First-principles data

Within r²SCAN with HSE06 band edges, B on O's site in cubic Y2O3 [Ia-3] (remark: a further charge may be stable) is found to have a highest stable charge of 5 e.
An N atom (bonded to 5 Ti at 2.06 to 2.15 Å; 2.4 Å from the defect's centre; in the electrode's outer plane against the amorphous HfO2) at Al on Hf's site (2.4 Å into the amorphous HfO2 from the electrode's outer plane) in a stack of a-HfO2/a-SiO2 between TiN(001) electrodes with 1.7 extra O atoms per nm² was studied in DFT (r2SCAN) (remark: one small model of the interface; includes a wider rearrangement of the stack), where its Bader charge of N (ground state) equals -1.80 e.
Within BEEF-vdW on rescaled rev-vdW-DF2 geometries, a single magnesium solute atom on a substitutional site 3.7 Å below the (100) surface of rhodium (remark: the same calculation in rev-vdW-DF2 missed its lab check on pure metals) is found to have a substitution energy (Mg taken from solid Mg, Rh returned to solid Rh) of -0.72 eV.
Within DFT (PBEsol), (Al, F) co-doped rutile TiO2 with 1 Al replacing Ti and 1 F replacing O in 8 formula units (most stable configuration found, (101)-oriented film pseudomorphic on MoO2, P1 symmetry) (remark: not checked against measurements; for one orientation of the dopants) is found to have a strain energy relative to the stress-free cell of 91.1 meV per formula unit, a mean in-plane stress (positive if tensile) of 9.4 GPa, a strain imposed on the film's plane through the basal lattice constant (positive if tensile) of 5.74 % and a strain imposed on the film's plane through lattice constant c (positive if tensile) of -5.50 %.
layered hexagonal Ga0.75Sc0.25N doped with 4.17 cat% La, held flat (fully relaxed, single Ga34Sc12La2N48 SQS) was studied in HSE06 on r²SCAN+rVV10 geometries (remark: not checked against measurements), where its energy relative to the wurtzite phase equals 273.0 meV per formula unit.
Within scalar-relativistic CCSD(T), an isolated system of one neutral sulfur atom and one neutral selenium atom (lowest-energy state found, classical scattering from the repulsive branch, as a function of c.m. collision energy) (remark: not checked against measurements) is found to have a momentum-transfer cross section (at 100 eV) of 3.68 Å², a momentum-transfer cross section (at 300 eV) of 2.13 Å² and a momentum-transfer cross section (at 1000 eV) of 1.06 Å².
The reaction Si-N + H2S → Si-SH + H-N of one molecule with one Si-N bond in non-crystalline SiCN hydrogenated to 39 at.% H (cell formula Si36N22C28H54) (for one 1.71 Å bond chosen for a low-energy transition state, attacked Si bonded to 4 N, leaving N bonded to 1 H and 2 Si at 112° and 127° to that bond) was studied in PBE0-D3(BJ) on r²SCAN+rVV10 geometries (remark: not checked against measurements; the glass is a bond-switching model), where its energy of the molecule beside the bond before it reacts (relative to the free gas and the empty glass) equals -0.46 eV.
An O atom (bonded to 3 In; 2.94 Å from the defect) at an O vacancy holding one H (charge -1; as H on metal; the missing O was bonded to 1 In, 1 Ga and 2 Zn; nearest metals In at 1.4 Å, In at 2.1 Å, In at 2.1 Å, Zn at 3.0 Å and Ga at 3.4 Å) in amorphous oxide with a metal composition of In:Ga:Zn = 4:2:3 was studied in DFT (r2SCAN) (remark: not checked against measurements; a learned potential made the glass; metals trap two of the electrons, and in HSE06 such forms are almost never as stable as charge +1; without the cell's charged background, about 0.2 eV higher per unit of positive charge; with the core hole its sign may differ), where its initial-state O 1s binding-energy shift (relative to its element's mean in the defect-free film) equals -0.39 eV and its initial-state O 1s binding-energy shift (relative to the same atom without the defect) equals -0.09 eV.
The reaction O-H* + MoO2Cl2 → O-MoO2Cl* + HCl at a full inhibitor layer of ethanol (bound by EtOH + OH* → C2H5O* + H2O; 5.4 per nm²), less one molecule per cell, on amorphous Al2O3 with 7.2 OH/nm² (1.11 nm² supercell) was studied in rev-vdW-DF2//r²SCAN+rVV10 (remark: not checked against measurements; one patch of a glass that a learned potential made; the slab has a lower form), where its transition-state energy (relative to the separated reactants) equals -0.15 eV, its activation barrier (from the adsorbed state) equals 0.67 eV, its reaction energy (from the separated reactants to the adsorbed products) equals -0.18 eV and its reaction energy (from the separated reactants to the separated products) equals -0.17 eV.
A Hf atom (bonded to 5 O at 2.05 to 2.23 Å and 1 Si at 2.75 Å; 2.0 Å from the defect's centre; 1.2 Å into the monoclinic HfO2 from the interface) at an O vacancy (charge -1; spin moment 1 μB; 0.5 Å into the monoclinic HfO2 from the interface) in a stack of interface model of monoclinic HfO2(001) on a-SiO2 was studied in PBEsol ΔSCF on HSE06 geometries (remark: atoms' shifts narrowly missed their lab check; one small model of the interface; the frozen core made Hf's shifts 21% too large in test molecules), where its initial-state part of the Hf 4f shift (relative to the same atom without the defect) equals -1.03 eV and its final-state (screening) part of the Hf 4f shift (relative to the same atom without the defect) equals -0.64 eV.
Within r²SCAN+rVV10, ZrO2 (T phase, P42/nmc symmetry) (epitaxially strained to the (001) plane of the polar phase at -2% biaxial strain, in its own lowest-energy orientation) (remark: not checked against measurements) is found to have a shortest edge of the pseudocubic cell of 4.960 Å, a middle edge of the pseudocubic cell of 5.121 Å and a longest edge of the pseudocubic cell of 5.165 Å.
SiCl3I* on Si-terminated TiSi2(021) (C49 phase, cell with a < c < b) was studied in rev-vdW-DF2 (remark: this method missed its lab check on binding energies), where its harmonic free energy of adsorption at 10 Pa (200 °C) equals 0.85 eV, its harmonic free energy of adsorption at 10 Pa (300 °C) equals 1.10 eV and its harmonic free energy of adsorption at 10 Pa (400 °C) equals 1.35 eV.